| Formula | Symmetry | Theory | Result | measured |
|---|---|---|---|---|
| ordered Mg0.5Zn0.5O | P3m1, #156 | r2SCAN meta-GGA | ρ 4.28 g/cm3; formation energy ΔE_cp relative to the most competing phases 53 meV/atom; cohesive energy of the solid 4.47 eV/atom | - |
| KH2PO4 | P-1 | r2SCAN+rVV10 | ρ 2.40 g/cm3; formation energy ΔE_cp relative to the most competing phases 7 meV/atom; cohesive energy of the solid 4.56 eV/atom | KH2PO4 (I-42d): density = 2.34 g/cm³ (single crystal) |
| Co2Zr5 | C2/c, #15 | revTPSS | ρ 7.06 g/cm3; density of states at the Fermi energy 0.85 per eV per atom | - |
| Hf2CuGe4 | Cmcm | r2SCAN meta-GGA | ρ 10.05 g/cm3; formation energy ΔE_cp relative to the most competing phases -7 meV/atom; cohesive energy of the solid 5.06 eV/atom; density of states at the Fermi energy 0.26 per eV per atom | - |
| B6BiFeO18Sr6 | R-3, #148 | r2SCAN meta-GGA | ρ 4.73 g/cm3; formation energy ΔE_cp relative to the most competing phases -8 meV/atom; cohesive energy of the solid 6.11 eV/atom | - |
| AlSiTe3 | P-31m, #162 | optB86b-vdW | ρ 5.00 g/cm3; formation energy ΔE_cp relative to the most competing phases -34 meV/atom | - |
| CeGe4Rh6 | P-6m2, #187 | r2SCAN meta-GGA | ρ 10.15 g/cm3; formation energy ΔE_cp relative to the most competing phases -41 meV/atom; cohesive energy of the solid 5.52 eV/atom; density of states at the Fermi energy 0.57 per eV per atom | - |
| Cu2La | P6/mmm, #191 | r2SCAN meta-GGA | ρ 7.13 g/cm3; cohesive energy of the solid 4.10 eV/atom; density of states at the Fermi energy 0.575 per eV per atom | - |
| Mn3GaN | Pm-3m | r2SCAN meta-GGA | ρ 6.50 g/cm3; formation energy ΔE_cp relative to the most competing phases -16 meV/atom; cohesive energy of the solid 3.87 eV/atom; density of states at the Fermi energy 0.53 per eV per atom | - |
| GaPo31Tb32 | Pm-3m, #221 | r2SCAN+rVV10 | ρ 9.65 g/cm3; formation energy ΔE_cp relative to the most competing phases 56 meV/atom; density of states at the Fermi energy 0.57 per eV per atom | - |
| orthorhombic MnNiGe | Pnma | r2SCAN meta-GGA | ρ 7.81 g/cm3; formation energy ΔE_cp relative to the most competing phases 13 meV/atom; cohesive energy of the solid 4.23 eV/atom; density of states at the Fermi energy 0.45 per eV per atom | - |
| Al3GeZr4 | Pmm2, #25 | r2SCAN meta-GGA | ρ 5.47 g/cm3; formation energy ΔE_cp relative to the most competing phases 47 meV/atom; cohesive energy of the solid 5.30 eV/atom; density of states at the Fermi energy 0.58 per eV per atom | - |
| O6Pt3Sr | Cmmm, #65 | r2SCAN meta-GGA | ρ 10.33 g/cm3; formation energy ΔE_cp relative to the most competing phases 27 meV/atom; cohesive energy of the solid 4.76 eV/atom | - |
| GeLaMgSi | I41/amd, #141 | r2SCAN meta-GGA | ρ 4.96 g/cm3; formation energy ΔE_cp relative to the most competing phases -24 meV/atom; cohesive energy of the solid 4.24 eV/atom; density of states at the Fermi energy 0.21 per eV per atom | - |
| CuGaNdO5Sr | Cm, #8 | r2SCAN meta-GGA | ρ 6.18 g/cm3; formation energy ΔE_cp relative to the most competing phases 26 meV/atom | - |
| Bi7O32Sb8Sc | C2, #5 | r2SCAN meta-GGA | ρ 7.85 g/cm3; formation energy ΔE_cp relative to the most competing phases 24 meV/atom; cohesive energy of the solid 4.32 eV/atom | - |